We ran r2SCAN on Co1 F6 Ga1 [R$\bar{3}$] and found that its crystal density is 4.356 g/cm³, its average nearest-neighbor distance is 1.899 Å, its unit-cell parameter a is 4.922 Å, its cell length c is 13.22 Å and its average of the 6 shortest interatomic distances from the Ga site is 1.897 Å.
When Ag3 Au1 Ti3 [Amm2] is calculated with PBEsol, the crystal density is 9.597 g/cm³, the average nearest-neighbor distance is 2.744 Å, the unit-cell parameter a is 4.686 Å, the lattice constant b is 4.687 Å and the cell length c is 20.93 Å.
When Co1 Nb1 Sb3 Ta1 [I2$_{1}$2$_{1}$2$_{1}$] is calculated with r2SCAN, the crystal density is 9.755 g/cm³, the average nearest-neighbor distance is 2.791 Å, the unit-cell parameter a is 5.353 Å, the lattice constant b is 5.355 Å, the cell length c is 16.58 Å and the average of the 8 shortest interatomic distances from the Co site is 2.761 Å.
We ran r2SCAN on Zr2Sn [Pnma] and found that its crystal density is 7.460 g/cm³, its average nearest-neighbor distance is 3.006 Å, its unit-cell parameter a is 5.995 Å, its lattice constant b is 4.849 Å, its cell length c is 9.224 Å and its minimum nearest-neighbour distance for Sn is 3.001 Å.
When CuI2 [C2/m] is calculated with rev-vdW-DF2, the crystal density is 5.696 g/cm³, the average nearest-neighbor distance is 2.620 Å, the unit-cell parameter a is 7.657 Å, the lattice constant b is 3.780 Å, the cell length c is 7.299 Å and the angle β between the conventional lattice vectors a and c is 118.9 deg.
When Hf2 Nb1 O8 Y1 [I$\bar{4}$m2] is calculated with HSE06, the crystal density is 6.888 g/cm³, the average nearest-neighbor distance is 1.963 Å, the unit-cell parameter a is 6.835 Å, the cell length c is 6.882 Å and the average of the 4 shortest interatomic distances from the Y site is 2.094 Å.
We ran PBEsol on Al6 Cr1 Mn8 V1 [I4/mmm] (remark: doubtful) and found that its crystal density is 6.083 g/cm³, its average nearest-neighbor distance is 2.485 Å, its unit-cell parameter a is 4.014 Å, its cell length c is 23.86 Å and its mean first-shell distance at the Al site is 2.650 Å.
We ran r2SCAN on As1 Zr3 [I$\bar{4}$] and found that its crystal density is 6.936 g/cm³, its average nearest-neighbor distance is 2.777 Å, its unit-cell parameter a is 11.08 Å, its cell length c is 5.441 Å and its average of the 9 shortest interatomic distances from the As site is 2.847 Å.
When Nb1 Pd3 Pt5 [Imm2] is calculated with r2SCAN, the crystal density is 16.74 g/cm³, the average nearest-neighbor distance is 2.743 Å, the unit-cell parameter a is 3.931 Å, the lattice constant b is 8.381 Å, the cell length c is 8.357 Å and the average of the 12 shortest interatomic distances from the Pt site is 2.792 Å.
When Cs2MgSnP2 [P-4m2] is calculated with r2SCAN, the crystal density is 2.983 g/cm³, the average nearest-neighbor distance is 3.054 Å, the unit-cell parameter a is 4.655 Å, the cell length c is 12.09 Å and the average of the 4 shortest interatomic distances from the Sn site is 2.664 Å.
When S1 Te1 V1 [R$\bar{3}$m] is calculated with rev-vdW-DF2, the crystal density is 5.497 g/cm³, the average nearest-neighbor distance is 2.466 Å, the unit-cell parameter a is 3.409 Å, the cell length c is 37.93 Å and the average of the 3 shortest interatomic distances from the V site is 2.336 Å.
We ran PBEsol on YAg2Zn [C2/c] and found that its crystal density is 7.982 g/cm³, its average nearest-neighbor distance is 2.706 Å, its unit-cell parameter a is 5.266 Å, its lattice constant b is 12.85 Å, its cell length c is 5.194 Å and its angle β between the conventional lattice vectors a and c is 118.9 deg.
We ran PBEsol on Mg2 O6 Sc1 V1 [R3] and found that its crystal density is 3.859 g/cm³, its average nearest-neighbor distance is 1.917 Å, its unit-cell parameter a is 5.122 Å, its cell length c is 13.66 Å and its average of the 3 shortest interatomic distances from the Sc site is 1.997 Å.
When Au1 Ti4 [Fmmm] is calculated with r2SCAN, the crystal density is 7.499 g/cm³, the average nearest-neighbor distance is 2.846 Å, the unit-cell parameter a is 4.185 Å, the lattice constant b is 4.188 Å, the cell length c is 19.63 Å and the average of the 14 shortest interatomic distances from the Ti site is 3.051 Å.
We ran PBEsol on AgCu4In3 [P3m1] and found that its crystal density is 8.751 g/cm³, its average nearest-neighbor distance is 2.642 Å, its unit-cell parameter a is 3.004 Å and its average of the 6 shortest interatomic distances from the Ag site is 2.662 Å.
We ran r2SCAN on Ga2 Y1 [I4$_{1}$/amd] and found that its crystal density is 6.061 g/cm³, its average nearest-neighbor distance is 2.662 Å, its unit-cell parameter a is 4.146 Å, its cell length c is 14.56 Å and its average of the 3 shortest interatomic distances from the Ga site is 2.410 Å.